First-principles data

Task: estimate the ωB97M-V/SMD//B3LYP-D4 result for the intermediate in the aqueous cleavage of the Si-O bond of Si(OH)3-OSiH3 (a cluster model of SiO2) by OH⁻ (2 further explicit waters, etchant at 1 mol/L, associative path; at this point: adduct).
Answer: Si-O WBO (bond to leaving group) 0.54, IAO charge on the central Si atom 1.86 e and intrinsic atomic orbital (IAO) charge of the departing oxygen -1.05 e

Task: estimate the ωB97M-V/SMD//B3LYP-D4 result for the first intermediate in the aqueous cleavage of the Si-O bond of Si(OH)3-OHf(OH)3 (a cluster model of a silicate of Hf) by water (helped by H3PO4) (3 further explicit waters, etchant at 1 mol/L, associative path; at this point: adduct).
Answer: Si-O WBO (bond to leaving group) 0.69, IAO charge on the central Si atom 1.85 e and intrinsic atomic orbital (IAO) charge of the departing oxygen -0.96 e

Q: What does ωB97M-V/SMD//B3LYP-D4 give for the second transition state in the aqueous cleavage of the Si-O bond of SiF2-O in the ring SiF2O(SiH2O)4 (a cluster model of SiO2) by HF with H3O⁺ (3 further explicit waters, etchant at 1 mol/L, its parts already together, associative path; at this point: H transfer)?
A: The Si-O WBO (bond to leaving group) is 0.45, the IAO charge on the central Si atom is 2.02 e and the intrinsic atomic orbital (IAO) charge of the departing oxygen is -0.89 e.

Q: What does ωB97M-V/SMD//B3LYP-D4 give for the first transition state in the aqueous cleavage of the Si-O bond of Si(OSi(OH)3)2(OH)-OSi(OH)3 (a cluster model of SiO2) by HF2⁻ (3 further explicit waters, etchant at 1 mol/L, associative path; at this point: Si-F forms and H transfer)?
A: The Si-O WBO (bond to leaving group) is 0.69, the IAO charge on the central Si atom is 1.92 e, the intrinsic atomic orbital (IAO) charge of the departing oxygen is -1.02 e and the Si-F Wiberg bond order (forming bond) is 0.23.

Q: What does ωB97M-V/SMD//B3LYP-D4 give for the first TS in the Si-O bond-breaking reaction of NH2O⁻(aq) with the SiO2 model cluster SiF3-OSi(OH)3 (3 further explicit waters, etchant at 1 mol/L, associative path; at this point: Si-O forms and H transfer)?
A: The Si-O WBO (bond to leaving group) is 0.79, the IAO charge on the central Si atom is 2.05 e, the intrinsic atomic orbital (IAO) charge of the departing oxygen is -1.03 e and the Si-O Wiberg bond order (forming bond) is 0.25.

Q: What does ωB97M-V/SMD//B3LYP-D4 give for the intermediate in the aqueous cleavage of the Si-O bond of Si(OH)2-O in the ring Si(OH)2O(Si(OH)2O)2 (a cluster model of strained SiO2) by HF (3 further explicit waters, etchant at 1 mol/L, associative path; at this point: adduct)?
A: The Si-O WBO (bond to leaving group) is 0.56, the IAO charge on the central Si atom is 1.93 e, the intrinsic atomic orbital (IAO) charge of the departing oxygen is -1.05 e and the new-bond Si–F Wiberg index is 0.49.

Task: estimate the ωB97M-V/SMD//B3LYP-D4 result for the second transition state in the aqueous cleavage of the Si-O bond of Si(OH)-O at a corner of the cage Si4O6, whose other corners bear H (a cluster model of SiO2) by acid hydrolysis with H3O⁺ (3 further explicit waters, etchant at 1 mol/L, associative path; at this point: Si-O breaks and 2 H transfers).
Answer: Si-O WBO (bond to leaving group) 0.40, IAO charge on the central Si atom 1.89 e and intrinsic atomic orbital (IAO) charge of the departing oxygen -0.90 e

Q: What does ωB97M-V/SMD//B3LYP-D4 give for the second intermediate in the aqueous cleavage of the Si-O bond of Si(OH)3-OHf(OH)3 (a cluster model of a silicate of Hf) by water (helped by H3PO4) (3 further explicit waters, etchant at 1 mol/L, associative path; at this point: adduct)?
A: The Si-O WBO (bond to leaving group) is 0.47, the IAO charge on the central Si atom is 1.88 e and the intrinsic atomic orbital (IAO) charge of the departing oxygen is -0.83 e.

Q: What does ωB97M-V/SMD//B3LYP-D4 give for the second intermediate in the aqueous cleavage of the Si-O bond of SiF3-OB(OH)3⁻ (a cluster model of borosilicate glass) by OH⁻ (3 further explicit waters, etchant at 1 mol/L, associative path; at this point: adduct) (remark: continuum solvation is poor at so high a charge)?
A: The Si-O WBO (bond to leaving group) is 0.60, the IAO charge on the central Si atom is 1.93 e and the intrinsic atomic orbital (IAO) charge of the departing oxygen is -0.91 e.

Task: estimate the ωB97M-V/SMD//B3LYP-D4 result for the fourth transition state in the aqueous cleavage of the Si-O bond of Si(OSiH3)2F-OSiH3 (a cluster model of SiO2) by water (helped by H2PO4⁻) (3 further explicit waters, etchant at 1 mol/L, associative path; at this point: Si-O breaks).
Answer: Si-O WBO (bond to leaving group) 0.20, IAO charge on the central Si atom 1.95 e and intrinsic atomic orbital (IAO) charge of the departing oxygen -0.87 e

Task: estimate the ωB97M-V/SMD//B3LYP-D4 result for the third intermediate in the aqueous cleavage of the Si-O bond of Si(NH2)2(OH)-OSiH3 (a cluster model of silicon oxynitride) by HF2⁻ (3 further explicit waters, etchant at 1 mol/L, associative path; at this point: adduct).
Answer: Si-O WBO (bond to leaving group) 0.53, IAO charge on the central Si atom 1.82 e, intrinsic atomic orbital (IAO) charge of the departing oxygen -1.02 e and new-bond Si–F Wiberg index 0.49

Q: What does ωB97M-V/SMD//B3LYP-D4 give for the third transition state in the aqueous cleavage of the Si-O bond of Si(OSiH3)F2-OSiH3 (a cluster model of SiO2) by water (helped by H3PO4) (3 further explicit waters, etchant at 1 mol/L, associative path; at this point: H transfer)?
A: The Si-O WBO (bond to leaving group) is 0.45, the IAO charge on the central Si atom is 1.96 e and the intrinsic atomic orbital (IAO) charge of the departing oxygen is -0.92 e.

Task: estimate the ωB97M-V/SMD//B3LYP-D4 result for the second intermediate in the aqueous cleavage of the Si-O bond of SiF3-OSi(OH)3 (a cluster model of SiO2) by water (helped by H2SO4) (3 further explicit waters, etchant at 1 mol/L, its parts already together, associative path; at this point: adduct).
Answer: Si-O WBO (bond to leaving group) 0.67, IAO charge on the central Si atom 2.01 e and intrinsic atomic orbital (IAO) charge of the departing oxygen -1.02 e

Task: estimate the ωB97M-V/SMD//B3LYP-D4 result for the second transition state in the aqueous cleavage of the Si-O bond of Si(OH)-O at a bridgehead of the cage Si(OSiH2O)3SiH (a cluster model of SiO2) by HF with H3O⁺ (3 further explicit waters, etchant at 1 mol/L, its parts already together, associative path; at this point: Si-O breaks and H transfer).
Answer: Si-O WBO (bond to leaving group) 0.41, IAO charge on the central Si atom 1.91 e and intrinsic atomic orbital (IAO) charge of the departing oxygen -0.93 e

Task: estimate the ωB97M-V/SMD//B3LYP-D4 result for transition state 3 of the SiF3-OSiH3 + H2F3⁻ reaction in water (Si–O scission pathway, cluster model of SiO2) (3 further explicit waters, etchant at 1 mol/L, associative path; at this point: H transfer).
Answer: Si-O WBO (bond to leaving group) 0.45, IAO charge on the central Si atom 1.99 e and intrinsic atomic orbital (IAO) charge of the departing oxygen -0.92 e

Task: estimate the ωB97M-V/SMD//B3LYP-D4 result for the second transition state in the aqueous cleavage of the Si-O bond of Si(OSiH3)F2-OSiH3 (a cluster model of SiO2) by HF with acetic acid (3 further explicit waters, etchant at 1 mol/L, its parts already together, associative path; at this point: Si-O breaks and H transfer).
Answer: Si-O WBO (bond to leaving group) 0.22, IAO charge on the central Si atom 2.06 e and intrinsic atomic orbital (IAO) charge of the departing oxygen -0.88 e

Task: estimate the ωB97M-V/SMD//B3LYP-D4 result for the second transition state in the aqueous cleavage of the Si-O bond of Si(OSiH3)2(CH3)-OSiH3 (a cluster model of a low-k organosilicate) by OH⁻ (3 further explicit waters, etchant at 1 mol/L, associative path; at this point: Si-O breaks).
Answer: Si-O WBO (bond to leaving group) 0.20, IAO charge on the central Si atom 1.78 e and intrinsic atomic orbital (IAO) charge of the departing oxygen -1.04 e

Task: estimate the ωB97M-V/SMD//B3LYP-D4 result for the first transition state in the aqueous cleavage of the Si-O bond of SiF3-OPO(OH)2 (a cluster model of phosphosilicate glass) by acid hydrolysis with H3O⁺ (3 further explicit waters, etchant at 1 mol/L, associative path; at this point: Si-O forms).
Answer: Si-O WBO (bond to leaving group) 0.69, IAO charge on the central Si atom 2.09 e, intrinsic atomic orbital (IAO) charge of the departing oxygen -0.97 e and Si-O Wiberg bond order (forming bond) 0.23

Q: What does ωB97M-V/SMD//B3LYP-D4 give for the first intermediate in the aqueous cleavage of the Si-O bond of Si(OSiH3)2F-OSiH3 (a cluster model of SiO2) by F⁻ with NH4⁺ (3 further explicit waters, etchant at 1 mol/L, its parts already together, associative path; at this point: adduct)?
A: The Si-O WBO (bond to leaving group) is 0.67, the IAO charge on the central Si atom is 1.93 e and the intrinsic atomic orbital (IAO) charge of the departing oxygen is -1.00 e.

Task: estimate the ωB97M-V/SMD//B3LYP-D4 result for the intermediate in the aqueous cleavage of the Si-O bond of Si(OSiH3)2(CH3)-OSiH3 (a cluster model of a low-k organosilicate) by water (helped by NH4⁺) (3 further explicit waters, etchant at 1 mol/L, associative path; at this point: adduct).
Answer: Si-O WBO (bond to leaving group) 0.43, IAO charge on the central Si atom 1.76 e and intrinsic atomic orbital (IAO) charge of the departing oxygen -0.96 e

Task: estimate the ωB97M-V/SMD//B3LYP-D4 result for the third transition state in the aqueous cleavage of the Si-O bond of Si(OH)3-OSi(OH)3 (a cluster model of SiO2) by HF with acetic acid (3 further explicit waters, etchant at 1 mol/L, its parts already together, associative path; at this point: Si-O breaks).
Answer: Si-O WBO (bond to leaving group) 0.21, IAO charge on the central Si atom 1.97 e and intrinsic atomic orbital (IAO) charge of the departing oxygen -0.87 e

Q: What does ωB97M-V/SMD//B3LYP-D4 give for Si(C2H5)(OH)2-OSiH3(aq) (reactant, before attack at the bond written as a dash)?
A: The Si-O WBO (bond to leaving group) is 0.72, the IAO charge on the central Si atom is 1.85 e, the intrinsic atomic orbital (IAO) charge of the departing oxygen is -1.02 e, the E(HOMO) is -10.546 eV and the E(LUMO) (may correspond to a diffuse state) is 0.772 eV.

Q: What does ωB97M-V/SMD//B3LYP-D4 give for the first intermediate in the aqueous cleavage of the Si-O bond of Si(OSi(OH)3)2F-OSi(OH)3 (a cluster model of SiO2) by HF2⁻ (3 further explicit waters, etchant at 1 mol/L, associative path; at this point: adduct)?
A: The Si-O WBO (bond to leaving group) is 0.53, the IAO charge on the central Si atom is 1.97 e and the intrinsic atomic orbital (IAO) charge of the departing oxygen is -1.02 e.

Task: estimate the ωB97M-V/SMD//B3LYP-D4 result for the first transition state in the aqueous cleavage of the Si-O bond of Si(OSiH3)3-OH (a cluster model of SiO2) by NH2OH (by its O) (3 further explicit waters, etchant at 1 mol/L, associative path; at this point: Si-O forms).
Answer: Si-O WBO (bond to leaving group) 0.80, IAO charge on the central Si atom 1.89 e, intrinsic atomic orbital (IAO) charge of the departing oxygen -0.91 e and Si-O Wiberg bond order (forming bond) 0.16